{"compound": "clean (110) surface of tungsten", "system": "reaction [C5H7O2]* + WF6 → F* + [C5H7O2]WF5* at a full inhibitor layer of acetylacetone (enol) (bound by Hacac → C5H7O2* + ½ H2; 2.7 per nm²), slab cell with a surface area of 1.48 nm²", "method": "optB88-vdW//r²SCAN+rVV10", "remark": "not checked against measurements", "TS energy relative to separated reactants [eV]": 0.76, "reaction energy to the adsorbed products, relative to the separated reactants [eV]": -0.19}
{"compound": "bare (100) face of TiN", "system": "reaction [C8H17O3P]H* + MoO2Cl2 → [C8H17O3P]MoOCl2(OH)* at a full inhibitor layer of octylphosphonic acid (bound by OctPO3H2 → PC8H18O3* + ½ H2; 5.0 per nm²), slab cell with a surface area of 1.78 nm²", "method": "optB88-vdW//r²SCAN+rVV10", "remark": "not checked against measurements; the top may be a constrained point on the way into the layer; the top may be too high", "TS energy relative to separated reactants [eV]": -0.03}
{"compound": "bare Ru(0001)", "system": "reaction Hf(MeCp)2Me2 → C14H19Hf* + H* (by C-H scission; Hf(MeCp)2Me2 = dimethylbis(methylcyclopentadienyl)hafnium) at a full inhibitor layer of aniline (bound by aniline → C6H6N* + ½ H2; 1.9 per nm²), less one molecule per cell,, 1.57 nm² cell", "method": "optB88-vdW//r²SCAN+rVV10", "remark": "not checked against measurements", "TS energy relative to separated reactants [eV]": -0.93, "ETS(inhibited) − ETS(uninhibited), each at its best site [eV]": 0.74, "reaction energy to the adsorbed products, relative to the separated reactants [eV]": -1.16}
{"compound": "a-SiO2 (4.1 OH/nm²)", "system": "reaction O-[C3H9Si]* + GaCl3 → O-GaCl2* + [C3H9Si]Cl at a full inhibitor layer of (dimethylamino)trimethylsilane (bound by SiMe3(NMe2) + H* → SiC3H9* + C2H7N; 2.8 per nm²), slab cell with a surface area of 1.45 nm²", "method": "HSE06-D3(BJ)//r²SCAN+rVV10", "remark": "not checked against measurements; one patch of a glass that a learned potential made; the slab has a lower form", "TS energy relative to separated reactants [eV]": 0.93, "reaction barrier from the adsorbed state [eV]": 1.69, "reaction energy to the adsorbed products, relative to the separated reactants [eV]": -0.02, "reaction energy from the separated reactants to the separated products [eV]": 0.04}